Computed values

HSE06-D3(BJ)//r²SCAN+rVV10 predicts that the reaction RuO2(OH)(μ-O)* + H2 → RuHO2(μ-O)* + H2O on methylated amorphous SiO2 (a model of SiOCH), with 2.8 Si-CH3 and 1.4 OH per nm², carrying the product of C-H* + RuO4 → C-(RuO4·H)* (1.45 nm² cell) (remark: not checked against measurements; one patch of a glass that a learned potential made; the gaseous product is hardly bound there; the slab may have a lower form) has a reaction energy from the separated reactants to the adsorbed products of 0.15 eV. r²SCAN gives an O atom (neighbours Ga at 1.85 Å (which has 4 O), In at 2.06 Å (5 O), In at 2.26 Å (5 O); 3.21 Å from the defect) at an O vacancy (charge 0; the missing O was bonded to 3 In and 1 Zn; nearest metals Zn at 1.7 Å, In at 1.8 Å, In at 2.6 Å, In at 3.1 Å and In at 3.3 Å) in melt-quenched amorphous InGaZnO4 (quench rate 3 K/ps) (remark: not checked against measurements; a learned potential made the glass; with the core hole its sign may differ) an initial-state O 1s binding energy relative to the average for oxygen in the defect-free film of -0.06 eV and a ΔEB(O 1s, initial state) with respect to the same site in the defect-free cell of -0.26 eV.